CdHg₂STe₃Zn [Amm2] was studied in PET-OMat-S (machine-learned potential), where its enthalpy of formation equals -0.32 eV atom⁻¹. Within PET-OMat-S (machine-learned potential), GeNi₂Ru₂Si₃Sr₂ [C2] ((001) biaxial strain, ε = +0.75%) (remark: without LO-TO splitting) is found to have an ω_max(Γ) of 401 cm⁻¹. Within SevenNet-0 (machine-learned potential), NaLiAu2F8 [C2/m] is found to have a lowest Γ-point phonon frequency excluding acoustic modes (imaginary reported as negative) of 34.10 cm⁻¹. Within GGA-PBEsol, CaPbSSe [R3m] is found to have an elastic Debye temperature θD of 264.0 K.